First-principles data

Formula  Symmetry  Case  Functional  Remark  Result
AgPtSc2  P4/mmm, no. 123  -  HSE12s  -  calculated band gap Eg 0.00 eV
AlMo2C  P63/mmc, no. 194  using the Ta2AlC cell parameters  PBEsol  -  lowest zone-center optical phonon frequency (negative if imaginary) 63.99 cm^-1
Cu3Al2  I4/mmm  on the lattice of Pd3Al2  r2SCAN-L  -  near-Fermi-level density of states (DOS, window half-width ≈ 0.2 eV) 0.216 states/eV per atom
Cd2HgS2Se  Imm2  -  mBJ  -  effective mass of electrons 0.18 m_0
Sr3PBr3  Pm-3m, no. 221  -  r2SCAN+D3(BJ)-ATM  -  calculated band gap Eg 1.83 eV
NbNi4  I4/m  on the lattice of NbPt4  LDA  -  near-Fermi-level density of states (DOS, window half-width ≈ 0.2 eV) 1.674 states/eV per atom
Cd2Ir3Zr2  R-3m, no. 166  -1.2% [1-100] uniaxial strain  r2SCAN+SOC  -  near-Fermi-level density of states (DOS, window half-width ≈ 0.2 eV) 0.458 states/eV per atom
Hf2W3CN4  P3m1  -  PET-OMat-S (machine-learned potential)  without LO-TO splitting  highest Γ-point phonon frequency 655 cm^-1
SnSrF6  R-3m, no. 166  -  HSE06+BSE  -  exciton binding energy (lowest direct state) 1.877 eV; E_opt (first bright exciton) 6.099 eV; n(589 nm) with excitonic effects 1.556
VRuIr2O8  Immm  -  PBEsol+U  doubtful: the run may have ended in a false, metastable or unconverged electronic or spin state  magnetic moment 0.01 μ_B/atom
GaB2P2Sb  P3m1, no. 156  under an applied pressure of 5 GPa  r2SCANh  -  calculated smallest direct gap 1.255 eV
Ni5Ta  P-62m, no. 189  using the VNi5 cell parameters  r2SCAN  without LO-TO splitting  highest Γ-point phonon frequency 335 cm^-1
CdZnSSe  P3m1  -1.6% biaxial strain in the (0001) plane  r2SCAN  -  V/N 23.6 Å³ per atom
EuCuCoP2  I-4m2  -  PBEsol  -  V/N 14.4 Å³ per atom
CaAgZnSi2  I-4m2  -  HSE06  -  lowest zone-center optical phonon frequency (negative if imaginary) 93.15 cm^-1
Ni3CoFe  Cm, no. 8  -  PBEsol  -  magnetic moment 1.21 μ_B/atom
InCuSr2O3S  P4/nmm, no. 129  -  HSE06  without LO-TO splitting  highest Γ-point phonon frequency 649 cm^-1
ordered GaTe0.125Se0.875  P3m1, no. 156  -1.5% [11-20] uniaxial strain  HSE06+D3(BJ)  -  calculated smallest direct gap 1.388 eV
Ga2AlInP4  Amm2  -  MACE-MPA-0 (machine-learned potential)  -  lowest zone-center optical phonon frequency (negative if imaginary) 70.24 cm^-1
chalcopyrite InAuS2  -  -  r2SCAN  -  density 6.458 g/cc; mean NN distance 2.498 Å; lattice parameter a 5.802 Å; c 11.49 Å; average of the 4 shortest interatomic distances from the Au site 2.515 Å
TaLaSi  P4/nmm, no. 129  using the LaZrSi cell parameters  r2SCAN  -  resistivity ρ at 300 K 75.1 μΩ·cm
Ga3P2As  Imm2, no. 44  -  PET-MAD-S 1.6 (machine-learned potential)  -  formation enthalpy -0.49 eV per atom
Au2Pt3PdHf2  C222, no. 21  -  r2SCAN  -  V/N 16.6 Å³ per atom
Co7Mn  P4/mmm, no. 123  -  MACE-MPA-0 (machine-learned potential)  -  incompressibility 168 GPa
Zn3BeS4  P-43m, no. 215  +0.8% [001] uniaxial strain  PBEsol  -  calculated band gap Eg 2.75 eV
SrCd2Ga2  I4/mmm  -  PBEsol  -  formation enthalpy -0.37 eV per atom
Ca2CuO3  Immm  -  HSE06  -  near-Fermi-level density of states (DOS, window half-width ≈ 0.2 eV) 0.087 states/eV per atom
LuScTa2O8  C2  -  MACE-MPA-0 (machine-learned potential)  -  incompressibility 162 GPa
CoWGe  P63mc, no. 186  -  optB86b-vdW  -  formation enthalpy 0.05 eV per atom
Hf4RhCu  P4/mmm  -  r2SCAN  -  calculated band gap Eg 0.00 eV
Cu3RbSSe  P3m1, no. 156  using the CsCu3SSe cell parameters  HSE06  -  calculated smallest direct gap 2.942 eV
Cu3MoTi4  P4/mmm, no. 123  -  PBEsol  -  V/N 14.4 Å³ per atom